Calculated properties

Within vdW-DF3-opt2, In2Cs2As2O (C2/m) is found to have a direction-averaged hole mass m_h (harmonic mean) of 0.669 mₑ.
Within LDA+U, a nanosheet of Mn2MgO8 (P-3m1) (layer count 3) (remark: doubtful) is found to have a direction-averaged hole mass m_h (harmonic mean) of 2.187 mₑ.